Computed values

formula; space group; system; theory; calculated E_gap [eV]; experimental value
ordered Na₁.₅Li₀.₅CO₃; Cm; -; HSE06@PBE; 5.83; -
GeSn3O8; Immm; -; PBE0@PBE; 3.04; -
RhPb2; I4/mcm; (101) surface, 4.5 Å film; DFT (r2SCAN); 0.00; bulk RhPb2 (C16, I4/mcm): band gap = 0 eV (a metal, no gap)
β-Ga2Se3; Cc; (010) surface, 11.7 Å film; PBE0@PBE; 2.90; bulk Ga2Se3 (β, Cc): band gap = 2.04 eV (77 K, indirect, electroabsorption)
disodium peroxide; P6̄2m; -; PBE+D3(BJ); 1.95; -
beta-gallium mononitride; -; -; PBEsol+D3(BJ); 1.52; band gap = 3.3 eV (zincblende, 0 K)
Ru₂Cu₃Al₅; C2/m; -; BLYP; 0.00; -
ZrSnS₄; -; (110) slab, film thickness ~8 Å, {100}-oriented with respect to the parent cubic axes, Se in place of the outermost S; HSE06@PBE; 1.68; -
HfTiN2; C2/m; (010) surface, 7.7 Å film; DFT (r2SCAN); 0.00; -
Li₂NbBiO₆; R3̄; -; DFT-LDA; 1.11; -
α-ditantalum carbide; -; -; DFT (PBEsol); 0.00; band gap = 0 eV (a metal, no gap)
In₂GaP₃(100) surface; I4̄m2; thickness t = 8.1 Å; DFT (PBE); 1.21; -
NaZnAs; P4/nmm; -; vdW-DF-cx; 0.57; -
ordered Sc₀.₅Al₀.₅N(010) surface; Pna2₁; thickness t = 13.7 Å; hybrid DFT (HSE06); 3.67; -
CdHgSSe; P3m1; (11-20) surface, 6.3 Å film; hybrid DFT (HSE06); 2.44; -
2H-vanadium(IV) telluride; P6₃/mmc; -; DFT (r2SCAN); 0.00; -